Relaxed structures from a DFT study of SiC (F-43m); in uniaxial strain normal to (100)

They can include metastable forms, forms that only their symmetry keeps from distorting, and reference structures, such as a clean host or a free molecule. Many lattices were held, and may come from another functional.

The crystal (SiC), relaxed in r2SCAN with its uniaxial tensile strain held at 1.2% and no other strain:
{"group": "I-4m2", "cell": {"a": 3.079, "c": 4.407}, "sites": [["C", "2d", 0, 0.5, 0.75], ["Si", "2a", 0, 0, 0]]}

The crystal (SiC), relaxed in r2SCAN with its uniaxial tensile strain held at 3% and no other strain:
{"group": "I-4m2", "cell": {"a": 3.079, "c": 4.486}, "sites": [["C", "2d", 0, 0.5, 0.75], ["Si", "2a", 0, 0, 0]]}

The crystal (SiC), relaxed in r2SCAN with its uniaxial tensile strain held at 6% and no other strain:
{"group": "I-4m2", "cell": {"a": 3.079, "c": 4.616}, "sites": [["C", "2d", 0, 0.5, 0.75], ["Si", "2a", 0, 0, 0]]}

The crystal (SiC), relaxed in r2SCAN with its uniaxial tensile strain held at 9% and no other strain:
{"group": "I-4m2", "cell": {"a": 3.079, "c": 4.747}, "sites": [["C", "2d", 0, 0.5, 0.75], ["Si", "2a", 0, 0, 0]]}

The crystal (SiC), relaxed in r2SCAN with its uniaxial tensile strain held at 12% and no other strain:
{"group": "I-4m2", "cell": {"a": 3.079, "c": 4.877}, "sites": [["C", "2d", 0, 0.5, 0.75], ["Si", "2a", 0, 0, 0]]}

The crystal (SiC), relaxed in r2SCAN with its uniaxial tensile strain held at 15% and no other strain:
{"group": "I-4m2", "cell": {"a": 3.079, "c": 5.008}, "sites": [["C", "2d", 0, 0.5, 0.75], ["Si", "2a", 0, 0, 0]]}

The crystal (SiC), relaxed in r2SCAN with its uniaxial tensile strain held at 18% and no other strain:
{"group": "I-4m2", "cell": {"a": 3.079, "c": 5.139}, "sites": [["C", "2d", 0, 0.5, 0.75], ["Si", "2a", 0, 0, 0]]}

The crystal (SiC), relaxed in r2SCAN with its uniaxial tensile strain held at 21% and no other strain:
{"group": "I-4m2", "cell": {"a": 3.079, "c": 5.269}, "sites": [["C", "2d", 0, 0.5, 0.75], ["Si", "2a", 0, 0, 0]]}

The crystal (SiC), relaxed in r2SCAN with its uniaxial tensile strain held at 24% and no other strain:
{"group": "I-4m2", "cell": {"a": 3.079, "c": 5.4}, "sites": [["C", "2d", 0, 0.5, 0.75], ["Si", "2a", 0, 0, 0]]}

The crystal (SiC), relaxed in r2SCAN with its uniaxial tensile strain held at 27% and no other strain:
{"group": "I-4m2", "cell": {"a": 3.079, "c": 5.531}, "sites": [["C", "2d", 0, 0.5, 0.75], ["Si", "2a", 0, 0, 0]]}

The crystal (SiC), relaxed in r2SCAN with its uniaxial tensile strain held at 30% and no other strain:
{"group": "I-4m2", "cell": {"a": 3.079, "c": 5.661}, "sites": [["C", "2d", 0, 0.5, 0.75], ["Si", "2a", 0, 0, 0]]}

The crystal (SiC), relaxed in r2SCAN with its uniaxial tensile strain held at 33% and no other strain:
{"group": "I-4m2", "cell": {"a": 3.079, "c": 5.792}, "sites": [["C", "2d", 0, 0.5, 0.75], ["Si", "2a", 0, 0, 0]]}

The crystal (SiC), relaxed in r2SCAN with its uniaxial tensile strain held at 36% and no other strain:
{"group": "I-4m2", "cell": {"a": 3.079, "c": 5.923}, "sites": [["C", "2d", 0, 0.5, 0.75], ["Si", "2a", 0, 0, 0]]}

The crystal (SiC), relaxed in r2SCAN with its uniaxial tensile strain held at 39% and no other strain:
{"group": "I-4m2", "cell": {"a": 3.079, "c": 6.053}, "sites": [["C", "2d", 0, 0.5, 0.75], ["Si", "2a", 0, 0, 0]]}

The crystal (SiC), relaxed in r2SCAN with its uniaxial tensile strain held at 42% and no other strain:
{"group": "I-4m2", "cell": {"a": 3.079, "c": 6.184}, "sites": [["C", "2d", 0, 0.5, 0.75], ["Si", "2a", 0, 0, 0]]}

The crystal (SiC), relaxed in PBEsol with its uniaxial tensile strain held at 1.2% and no other strain:
{"group": "I-4m2", "cell": {"a": 3.083, "c": 4.412}, "sites": [["C", "2d", 0, 0.5, 0.75], ["Si", "2a", 0, 0, 0]]}

The crystal (SiC), relaxed in PBEsol with its uniaxial tensile strain held at 3% and no other strain:
{"group": "I-4m2", "cell": {"a": 3.083, "c": 4.49}, "sites": [["C", "2d", 0, 0.5, 0.75], ["Si", "2a", 0, 0, 0]]}

The crystal (SiC), relaxed in PBEsol with its uniaxial tensile strain held at 6% and no other strain:
{"group": "I-4m2", "cell": {"a": 3.083, "c": 4.621}, "sites": [["C", "2d", 0, 0.5, 0.75], ["Si", "2a", 0, 0, 0]]}

The crystal (SiC), relaxed in PBEsol with its uniaxial tensile strain held at 9% and no other strain:
{"group": "I-4m2", "cell": {"a": 3.083, "c": 4.752}, "sites": [["C", "2d", 0, 0.5, 0.75], ["Si", "2a", 0, 0, 0]]}

The crystal (SiC), relaxed in PBEsol with its uniaxial tensile strain held at 12% and no other strain:
{"group": "I-4m2", "cell": {"a": 3.083, "c": 4.883}, "sites": [["C", "2d", 0, 0.5, 0.75], ["Si", "2a", 0, 0, 0]]}

The crystal (SiC), relaxed in PBEsol with its uniaxial tensile strain held at 15% and no other strain:
{"group": "I-4m2", "cell": {"a": 3.083, "c": 5.013}, "sites": [["C", "2d", 0, 0.5, 0.75], ["Si", "2a", 0, 0, 0]]}

The crystal (SiC), relaxed in PBEsol with its uniaxial tensile strain held at 18% and no other strain:
{"group": "I-4m2", "cell": {"a": 3.083, "c": 5.144}, "sites": [["C", "2d", 0, 0.5, 0.75], ["Si", "2a", 0, 0, 0]]}

The crystal (SiC), relaxed in PBEsol with its uniaxial tensile strain held at 21% and no other strain:
{"group": "I-4m2", "cell": {"a": 3.083, "c": 5.275}, "sites": [["C", "2d", 0, 0.5, 0.75], ["Si", "2a", 0, 0, 0]]}

The crystal (SiC), relaxed in PBEsol with its uniaxial tensile strain held at 24% and no other strain:
{"group": "I-4m2", "cell": {"a": 3.083, "c": 5.406}, "sites": [["C", "2d", 0, 0.5, 0.75], ["Si", "2a", 0, 0, 0]]}

The crystal (SiC), relaxed in PBEsol with its uniaxial tensile strain held at 27% and no other strain:
{"group": "I-4m2", "cell": {"a": 3.083, "c": 5.536}, "sites": [["C", "2d", 0, 0.5, 0.75], ["Si", "2a", 0, 0, 0]]}

The crystal (SiC), relaxed in PBEsol with its uniaxial tensile strain held at 30% and no other strain:
{"group": "I-4m2", "cell": {"a": 3.083, "c": 5.667}, "sites": [["C", "2d", 0, 0.5, 0.75], ["Si", "2a", 0, 0, 0]]}

The crystal (SiC), relaxed in PBEsol with its uniaxial tensile strain held at 33% and no other strain:
{"group": "I-4m2", "cell": {"a": 3.083, "c": 5.798}, "sites": [["C", "2d", 0, 0.5, 0.75], ["Si", "2a", 0, 0, 0]]}

The crystal (SiC), relaxed in PBEsol with its uniaxial tensile strain held at 36% and no other strain:
{"group": "I-4m2", "cell": {"a": 3.083, "c": 5.929}, "sites": [["C", "2d", 0, 0.5, 0.75], ["Si", "2a", 0, 0, 0]]}

The crystal (SiC), relaxed in PBEsol with its uniaxial tensile strain held at 39% and no other strain:
{"group": "I-4m2", "cell": {"a": 3.083, "c": 6.06}, "sites": [["C", "2d", 0, 0.5, 0.75], ["Si", "2a", 0, 0, 0]]}

The crystal (SiC), relaxed in RPBE with its uniaxial tensile strain held at 1.2% and no other strain:
{"group": "I-4m2", "cell": {"a": 3.11, "c": 4.451}, "sites": [["C", "2d", 0, 0.5, 0.75], ["Si", "2a", 0, 0, 0]]}

The crystal (SiC), relaxed in RPBE with its uniaxial tensile strain held at 3% and no other strain:
{"group": "I-4m2", "cell": {"a": 3.11, "c": 4.531}, "sites": [["C", "2d", 0, 0.5, 0.75], ["Si", "2a", 0, 0, 0]]}

The crystal (SiC), relaxed in RPBE with its uniaxial tensile strain held at 6% and no other strain:
{"group": "I-4m2", "cell": {"a": 3.11, "c": 4.663}, "sites": [["C", "2d", 0, 0.5, 0.75], ["Si", "2a", 0, 0, 0]]}

The crystal (SiC), relaxed in RPBE with its uniaxial tensile strain held at 9% and no other strain:
{"group": "I-4m2", "cell": {"a": 3.11, "c": 4.795}, "sites": [["C", "2d", 0, 0.5, 0.75], ["Si", "2a", 0, 0, 0]]}

The crystal (SiC), relaxed in RPBE with its uniaxial tensile strain held at 12% and no other strain:
{"group": "I-4m2", "cell": {"a": 3.11, "c": 4.927}, "sites": [["C", "2d", 0, 0.5, 0.75], ["Si", "2a", 0, 0, 0]]}

The crystal (SiC), relaxed in RPBE with its uniaxial tensile strain held at 15% and no other strain:
{"group": "I-4m2", "cell": {"a": 3.11, "c": 5.058}, "sites": [["C", "2d", 0, 0.5, 0.75], ["Si", "2a", 0, 0, 0]]}

The crystal (SiC), relaxed in RPBE with its uniaxial tensile strain held at 18% and no other strain:
{"group": "I-4m2", "cell": {"a": 3.11, "c": 5.19}, "sites": [["C", "2d", 0, 0.5, 0.75], ["Si", "2a", 0, 0, 0]]}

The crystal (SiC), relaxed in RPBE with its uniaxial tensile strain held at 21% and no other strain:
{"group": "I-4m2", "cell": {"a": 3.11, "c": 5.322}, "sites": [["C", "2d", 0, 0.5, 0.75], ["Si", "2a", 0, 0, 0]]}

The crystal (SiC), relaxed in RPBE with its uniaxial tensile strain held at 24% and no other strain:
{"group": "I-4m2", "cell": {"a": 3.11, "c": 5.454}, "sites": [["C", "2d", 0, 0.5, 0.75], ["Si", "2a", 0, 0, 0]]}

The crystal (SiC), relaxed in RPBE with its uniaxial tensile strain held at 27% and no other strain:
{"group": "I-4m2", "cell": {"a": 3.11, "c": 5.586}, "sites": [["C", "2d", 0, 0.5, 0.75], ["Si", "2a", 0, 0, 0]]}

The crystal (SiC), relaxed in RPBE with its uniaxial tensile strain held at 30% and no other strain:
{"group": "I-4m2", "cell": {"a": 3.11, "c": 5.718}, "sites": [["C", "2d", 0, 0.5, 0.75], ["Si", "2a", 0, 0, 0]]}

The crystal (SiC), relaxed in RPBE with its uniaxial tensile strain held at 33% and no other strain:
{"group": "I-4m2", "cell": {"a": 3.11, "c": 5.85}, "sites": [["C", "2d", 0, 0.5, 0.75], ["Si", "2a", 0, 0, 0]]}

The crystal (SiC), relaxed in RPBE with its uniaxial tensile strain held at 36% and no other strain:
{"group": "I-4m2", "cell": {"a": 3.11, "c": 5.982}, "sites": [["C", "2d", 0, 0.5, 0.75], ["Si", "2a", 0, 0, 0]]}

The crystal (SiC), relaxed in RPBE with its uniaxial tensile strain held at 39% and no other strain:
{"group": "I-4m2", "cell": {"a": 3.11, "c": 6.114}, "sites": [["C", "2d", 0, 0.5, 0.75], ["Si", "2a", 0, 0, 0]]}
